First-principles data

r2SCAN+rVV10 predicts that Bi10 Te3 (R-3m) has a mean Bader charge (Bi) of 0.16 e and a mean Bader charge (Te) of -0.54 e.

r2SCAN predicts that Cu4 Si3 Sr2 Zn1 (P-4m2) has a mean Bader charge (Sr) of 1.35 e, a mean Bader charge (Cu) of -0.38 e, a mean Bader charge (Zn) of 0.08 e and a mean Bader charge (Si) of -0.42 e.

r2SCAN gives Cr1 Ir1 Pt1 V1 (Pmmm) a mean Bader charge (V) of 1.22 e, a mean Bader charge (Cr) of 0.91 e, a mean Bader charge (Ir) of -1.00 e and a mean Bader charge (Pt) of -1.13 e.

r2SCAN gives Ti2NbZn2 (P-1) a mean Bader charge (Ti) of 0.98 e, a mean Bader charge (Nb) of -0.22 e and a mean Bader charge (Zn) of -0.87 e.

r2SCAN predicts that Ge3 Ir1 Sr1 (I4mm) has a mean Bader charge (Sr) of 1.40 e, a mean Bader charge (Ir) of -1.20 e and a mean Bader charge (Ge) of -0.07 e.

r2SCAN predicts that ThCr2Si2-type CeNi2As2 has a mean Bader charge (Ce) of 1.53 e, a mean Bader charge (Ni) of -0.07 e and a mean Bader charge (As) of -0.70 e.

r2SCAN gives CrIr2 (Pnma) a mean Bader charge (Cr) of 1.01 e and a mean Bader charge (Ir) of -0.50 e.

r2SCAN predicts that red ZnP2 has a mean Bader charge (Zn) of 0.65 e and a mean Bader charge (P) of -0.33 e.

r2SCAN+U gives Br3 Ce2 N1 (I41/a) a mean Bader charge (Ce) of 1.93 e, a mean Bader charge (N) of -1.66 e and a mean Bader charge (Br) of -0.73 e.

r2SCAN gives As2 Pd1 Se3 Y6 (C2/m) a mean Bader charge (Y) of 1.76 e, a mean Bader charge (Pd) of -2.04 e, a mean Bader charge (As) of -1.96 e and a mean Bader charge (Se) of -1.54 e.

r2SCAN gives Si7 Ti10 (P-31m) a mean Bader charge (Ti) of 1.19 e and a mean Bader charge (Si) of -1.70 e.

r2SCAN predicts that Gd2 O1 Se2 (Pnma) has a mean Bader charge (Gd) of 1.98 e, a mean Bader charge (O) of -1.37 e and a mean Bader charge (Se) of -1.29 e.

r2SCAN+rVV10 predicts that Mn2Se3S (Pm) has a mean Bader charge (Mn) of 1.20 e, a mean Bader charge (Se) of -0.55 e and a mean Bader charge (S) of -0.76 e.

r2SCAN gives MgRh2 (P63/mmc) a mean Bader charge (Mg) of 1.62 e and a mean Bader charge (Rh) of -0.81 e.

r2SCAN gives RhAsO4 (I41md) a mean Bader charge (Rh) of 1.52 e, a mean Bader charge (As) of 2.78 e and a mean Bader charge (O) of -1.08 e.

r2SCAN gives B3 Ba5 Cl1 O9 (C2221) a mean Bader charge (Ba) of 1.61 e, a mean Bader charge (B) of 2.38 e, a mean Bader charge (O) of -1.60 e and a mean Bader charge (Cl) of -0.81 e.